Computed values

1. thermal ALD of NiAl on Al/Ni-terminated NiAl(110) from Ni(tmeda)Cl2, then Al(CH3)2Cl, then H2, doses: 10 Pa for 2 s then 100 Pa for 10 s then 100 Pa for 10 s, with 5 s purges, tmeda: tetramethylethylenediamine: a mean-field microkinetic model on optB88-vdW//rev-vdW-DF2 (worse than guessing on published processes) (remark: this model missed its lab check; the model has no sink for the precursor's carbon, so any that stays limits growth; no growth of NiAl, with solid C favoured; that may be false, as this functional puts deposition too far uphill; not yet steady; a gap in growth may be false, as a full layer can jam in the model) net Al GPC at 200 °C 0.0071 atoms/nm², net Ni GPC at 200 °C 0.00 atoms/nm²